Task: estimate the r²SCAN result for Al4AsPSb2 in Cm (remark: doubtful: it includes the strain energy of another functional's geometry).
Answer: energy of mixing ΔE_mix (reference states: Al2AsSb and Al2PSb, both in space group Cm) 1.526 meV atom⁻¹